compound  space group  case  theory  remark  result
NSiV3  Cmcm  (130) face  PET-MAD, on structures that it relaxed and DFT didn't  on (130), nearest to Si and V  barrier to splitting adsorbed N2 by a learned potential, which relaxed the structures 0.68 eV; transition-state energy for splitting N2 by a learned potential, which relaxed the structures -0.17 eV; energy of N2's fragments side by side by a learned potential, which relaxed the structures -2.19 eV
Ag2In3La3Pd  P-62m  (11-21) face  PET-MAD, on structures that it relaxed and DFT didn't  on the LaAg side of (11−21), nearest to Ag and La  barrier to splitting adsorbed N2 by a learned potential, which relaxed the structures 0.93 eV; transition-state energy for splitting N2 by a learned potential, which relaxed the structures -0.36 eV